Crystal, Symmetry, System, Theory, Remark, Result
EtOH adsorbed on β-Si3N4(0001) with 6.0 NH2 and 6.0 NH per nm², -, "coverage 0.67 per nm², intact", RPA+rSE@PBEsol//r2SCAN+rVV10, not checked against measurements, "adsorption energy, defined as E(adsorbate/surface) − E(surface) − E(free adsorbate) -0.53 eV"
gas-phase reaction CdBr2 → CdBr + Br, -, -, r2SCAN-D4//PBE0-D3(BJ), -, bond dissociation enthalpy (BDE) at 298 K 331.0 kJ mol⁻¹
"antipolar Pbca phase of Hf0.5Zr0.5O2 with Ca and W substituted on 6.25% and 6.25% of the cation sites, respectively", -, "fully relaxed, single Hf14Zr14Ca2W2O64 SQS", GGA-PBEsol, not checked against measurements, total energy difference with respect to the polar Pca2_1 polymorph -12.5 meV per formula unit
amorphous SiO2 surface with an OH density of 4.1 nm⁻², -, "reaction [C4H7O2]* + Mo(CO)6 → [C4H7O2]Mo(CO)5* + CO at a full inhibitor layer of butanoic acid (bound by nPrCOOH + OH* → C4H7O2* + H2O; 3.4 per nm²), cell footprint 1.45 nm²", r2SCAN+rVV10, not checked against measurements; one patch of a glass that a learned potential made; the separated products may be too high; the slab has a lower form, overall energy change of reaction from isolated reactants to isolated products 0.35 eV
"Mo(110), with half a layer of O in threefold hollows (2×1)", -, "Si atom (in H6NSi3; bonded to 2 H and N, and to O of the surface; one of 2 alike) of reacted trisilylamine (split into H6NSi3 (on Mo and O) and 3 × H (on Mo)), coverage 0.89 per nm²", r2SCAN+rVV10, other products may be lower, smallest bonded Si–H distance 1.47 Å; Si-H bond length (max) 1.48 Å; d(Si–N) 1.72 Å; r(Si_ads–O_surf) 1.69 Å; height relative to the topmost heavy atom of the surface before adsorption 1.9 Å
low-density a-InGaZnO4 model with ρ = 4.75 g·cm⁻³, -, "In atom (bonded to 5 O; 3.90 Å from the defect) at an O vacancy holding one H (charge -1; as H on metal; the missing O was bonded to 1 Ga and 3 Zn; nearest metals Ga at 1.7 Å, Zn at 1.8 Å, Zn at 2.1 Å, Ga at 3.7 Å and In at 3.7 Å)", r²SCAN, "not checked against measurements; a learned potential made the glass; it may ionize in a larger cell; metals trap two of the electrons, and in HSE06 such forms are almost never as stable as charge +1; without the cell's charged background, about 0.2 eV higher per unit of positive charge; with the core hole its sign may differ", "In 1s binding energy shift without final-state effects, relative to the In average in the defect-free film -0.06 eV; In 1s binding energy shift in the initial-state approximation, relative to the same atom without the defect 0.32 eV"
amorphous In-Ga-O with In:Ga = 1:2, -, "O atom (bonded to 3 In and 1 Ga; 2.83 Å from the defect) at interstitial H (charge +1; as a hydroxyl; nearest metals Ga at 2.4 Å, In at 2.5 Å, Ga at 2.6 Å, In at 2.7 Å and Ga at 2.8 Å)", LAK on r2SCAN geometries, such values missed their lab check; a learned potential made the glass, C_Q(¹⁷O) 2.85 MHz
amorphous TiO2 surface with an OH density of 4.1 nm⁻², -, "reaction O-H* + Ti(NMe2)4 → O-Ti(NMe2)3* + HNMe2 (Ti(NMe2)4 = tetrakis(dimethylamido)titanium) at a full inhibitor layer of aniline (bound by aniline + OH* → C6H6N* + H2O; 2.7 per nm²), cell footprint 1.46 nm²", rev-vdW-DF2//r2SCAN+rVV10, not checked against measurements; one patch of a glass that a learned potential made; the top may be a constrained point on the way into the layer, apparent barrier (transition state vs. separated reactants) -0.38 eV; activation energy from the adsorbed state 0.64 eV
amorphous In-Ga-Zn-O (In:Ga:Zn = 3:1:2), -, "O atom (bonded to 2 In and 1 Ga; 3.62 Å from the defect) at interstitial H (charge -1; as H on metal; nearest metals In at 1.7 Å, Ga at 2.9 Å, In at 3.0 Å, In at 3.4 Å and In at 3.4 Å)", r²SCAN, "not checked against measurements; a learned potential made the glass; usually not the lowest form at this charge; without the cell's charged background, about 0.2 eV higher per unit of positive charge; with the core hole its sign may differ", "O 1s binding energy shift without final-state effects, relative to the O average in the defect-free film -0.35 eV; O 1s binding energy shift in the initial-state approximation, relative to the same atom without the defect 0.13 eV"
amorphous In-Ga-Zn oxide (In:Ga:Zn = 2:1:3), -, "O atom (bonded to 1 In and 3 Zn; 3.37 Å from the defect) at an O vacancy (charge 0; the missing O was bonded to 2 In and 2 Zn; nearest metals Zn at 1.6 Å, In at 1.7 Å, In at 2.4 Å, Zn at 2.4 Å and Zn at 3.7 Å)", r²SCAN, such values missed their lab check; a learned potential made the glass, C_Q(¹⁷O) -2.57 MHz; electric-field-gradient (EFG) asymmetry η 0.31
surface reaction CH3C(O)2CHC(CH3)O(ads) → acac(ads) + O(ads) on Ru(10-11), -, acac: acetylacetonate, RPBE//rev-vdW-DF2, not checked against measurements, reaction energy for separately adsorbed reactants and products -0.90 eV
"hydroxylated monoclinic HfO2(-111) surface (2.3 terminal OH/nm², 2.3 bridging OH/nm²)", -, "surface Hf atom (bonded to 6 O, and to O of the adsorbate; 1.8 Å below the adsorbate-free surface's top heavy atom; one of 2 alike) beside reacted BuPO3H2 (split into C4H10O3P (on Hf) and H (on O)), at a coverage of 0.76/nm²", HSE06 ΔSCF on r2SCAN+rVV10 geometries, "its lab check passed, but had no case like this; other products may be lower; less sure for a transition metal in a compound", XPS chemical shift of Hf 4f7/2 from the substrate component 0.13 eV
sinoite (Si2N2O), -, "point defect Vac_Si, charge -1, spin 1/2, about C1 symmetry, nucleus: O with 2 Si at 1.63 Å, 2.59 Å from the atom with the most spin", PBEsol on HSE06 geometries, this charge is never the stable one, ¹⁷O A_iso -4.96 MHz; ¹⁷O axial hyperfine parameter b with A∥ = a + 2b -9.87 MHz; ¹⁷O quadrupole coupling constant -4.84 MHz; spin density integrated over the atom's Voronoi cell 0.057 electrons
gas-phase dissociative electron attachment e⁻ + NMe2Pr → CH2NMe2 + C2H5⁻, -, "parent molecule: N,N-dimethylpropylamine", PBE0-D3(BJ)//ωB97X-D3(BJ), not checked against measurements, 0 K thermochemical threshold energy 3.58 eV
a CuInP2S6-type monolayer of CuInP2S6, -, "at +4% biaxial strain, relaxed from a polar start, dipole pointing up", r2SCAN+rVV10, not checked against measurements, Ev(K) vs. top-surface vacuum level -6.156 eV; conduction band minimum at Γ relative to the top vacuum level -4.523 eV
HBr on Si-terminated tetragonal MoSi2(112), -, -, rev-vdW-DF2, this method missed its lab check on binding energies, harmonic free energy of adsorption at 10 Pa and 200 °C 0.70 eV; harmonic free energy of adsorption at 10 Pa and 300 °C 0.90 eV; harmonic free energy of adsorption at 10 Pa and 400 °C 1.11 eV
gaseous Sb(vinyl)3, -, name: trivinylantimony, PBE0-D3(BJ)//ωB97X-D3(BJ), not checked against measurements, vertical ionization potential 8.31 eV; adiabatic ionization energy (AIE) including structural rearrangement of the cation 6.37 eV
gas-phase dissociation Ru(allyl)Br → RuBr + allyl, -, -, B2GP-PLYP-D3(BJ)//ωB97X-D3(BJ), not checked against measurements, bond cleavage energy at 0 K 3.22 eV
Langmuir–Hinshelwood step acac(a) + CH3OH(a) → Hacac(a) + CH3O(a) over Rh(111), -, "Hacac: acetylacetone (enol), acac: acetylacetonate", rev-vdW-DF2, not checked against measurements, reaction energy for separately adsorbed reactants and products -0.09 eV
aqueous cleavage of the Si-H bond of Si(SiH3)(NH2)(OH)-H (a cluster model of silicon with nitrogen) by OH⁻, -, "3 additional explicit water molecules, 1 M etchant, associative mechanism", r2SCAN-D4/SMD//B3LYP-D4, this method missed its lab check; the change with temperature is unreliable, per-bond log10 TST rate (rate in s⁻¹) for 1 M etchant at T = 80 °C 5.6
surface step TiI4* + AlH3* → AlH3I* + TiI3* on the aluminum-terminated (110) face of Al3Ti, -, -, r2SCAN+rVV10//rev-vdW-DF2, the same calculation in rev-vdW-DF2 missed its lab check; may include the slab's own magnetism; no saddle was found on the path, peak energy of the proposed reaction pathway with respect to the separately adsorbed reactants 0.53 eV
monoclinic (P21/c) Hf0.5Zr0.5O2 with La on 6.25% of the cation sites and compensating vacancies on 1.56% of the O sites, -, "clamped to the polar phase's (001) plane at -3% biaxial strain, in its own lowest orientation, one quasi-random Hf15Zr15La2O63 cell", LDA, not checked against measurements, "mean static k value at fixed strain 18.1; out-of-plane static dielectric constant (constant strain, long axis parallel to the film normal, twofold axis perpendicular to it) 16.1; orientationally averaged ε∞ 5.20; minimum principal static dielectric constant (clamped, constant strain) 15.8; middle principal static relative permittivity at fixed strain 18.8; highest principal static k value at fixed strain 19.8"
the reaction cyclo[C(CCH)CCHCHCH]* → cyclo[C(C)CCHCHCH]* + CH* on Al/Ni-terminated NiAl(110), -, -, rev-vdW-DF2, -, "TS bond distance of the cleaving C–C bond 2.19 Å; modulus of the imaginary harmonic frequency of the transition structure on a rigid slab 234 1/cm; q_ads(TS), net Bader charge -3.11 e; ZPE difference between transition state and initial state -0.07 eV"
W(110) (clean surface), -, "reaction Mo(C6H6)2 → C12H11Mo* + H* (by C-H scission) at a full inhibitor layer of butanethiol (bound by BuSH → C4H9* + S* + ½ H2; 2.7 per nm²), cell footprint 1.48 nm²", optB88-vdW//r2SCAN+rVV10, "not checked against measurements; a structure isn't fully relaxed; the inhibitors move aside, over an unknown barrier", reaction energy from the separated reactants to the adsorbed products -0.56 eV
amorphous In-Ga-Zn oxide (In:Ga:Zn = 1:1:2), -, "O atom (bonded to 1 In, 1 Ga and 2 Zn; 3.00 Å from the defect) at an O vacancy (charge +2; the missing O was bonded to 1 In, 1 Ga and 2 Zn; nearest metals Zn at 2.4 Å, In at 2.5 Å, Zn at 2.7 Å, Zn at 2.9 Å and Ga at 3.0 Å)", r²SCAN, such values missed their lab check; a learned potential made the glass; includes a lasting rearrangement of the glass, C_Q(¹⁷O) 2.84 MHz; electric-field-gradient (EFG) asymmetry η 0.25
gaseous ZnMeCl, -, name: chloro(methyl)zinc, binary-encounter-Bethe (BEB) theory on Hartree-Fock orbitals with an ωB97M-V threshold, not checked against measurements, total EI cross section (100 eV) 8.63 Å²; total EI cross section (200 eV) 7.04 Å²; total EI cross section (500 eV) 4.37 Å²; total EI cross section (1000 eV) 2.75 Å²
C, No. 227, "point defect Hf_C, total magnetic moment 1 μB for q = +1 and 0 μB for q = 0", DD-r2SCAN, "such barriers missed their lab check, and real ones can be far lower", hole capture barrier from Marcus theory (initial charge state 0) 0.10 eV
gaseous SiH3(NEtMe), -, name: (ethylmethylamino)silane, ωB97M-V//ωB97X-D3(BJ), not checked against measurements, vertical ionization potential 8.41 eV; IP_ad 7.96 eV
clean C54-TiSi2(001), -, "surface Si atom (bonded to Si and 3 Ti, and to C of the adsorbate; 0.1 Å above the adsorbate-free surface's top heavy atom) beside intact adsorbed W(CO)6, at a coverage of 0.64/nm²", RPBE ΔSCF on r2SCAN+rVV10 geometries, "its lab check passed, but had no case like this; the thin slab distorts; the surface is metastable, as it has a lower form; at best metastable, as a reacted form is lower", Fermi-referenced Si 2p3/2 XPS binding energy calibrated to a single measured peak 99.41 eV; XPS chemical shift of Si 2p3/2 from the substrate component 0.33 eV
Al substituting for N in free-standing single-layer h-BN, -, -, r2SCAN+rVV10, "the same atoms are lower as another defect; depends on the cell's size; a lower bound, as the guest's own compounds aren't counted; not checked against measurements", formation energy at q = 0 under boron-rich conditions with face-centered cubic aluminum as the Al source 6.67 eV; formation energy at q = 0 under nitrogen-rich conditions with face-centered cubic aluminum as the Al source 9.36 eV
Ag, Fm-3m, "adsorbed atomic Cl on the (111) surface, unreconstructed, with the B step (close-packed, with a triangular microfacet), on the vicinal (332) surface with terraces 13.2 Å wide, one Cl per 8.6 Å of step, with Cl in the terrace's middle, bonded to 1 Ag of the terrace", GGA-PBEsol, not checked against measurements; on a coarse k-mesh; may be a saddle, relative energy (lowest-energy mid-terrace site set to zero) 0.45 eV
gas-phase ligand exchange AlCl3 + Al(N(CH3)2)3 → Al(N(CH3)2)Cl2 + Al(N(CH3)2)2Cl, -, -, ωB97X-D3(BJ), -, d(Al-Cl) for the reacting bond of reactant 1 2.07 Å; Mayer bond order of the reacting Al-Cl bond in the first reactant 1.27; Hirshfeld partial charge on the Al atom of the first reactant 0.54 e; r(Al-N) for the reacting bond of reactant 2 1.78 Å; MBO(Al–N) for the reacting bond in the second reactant 1.11; Hirshfeld charge on Al in the second reactant 0.58 e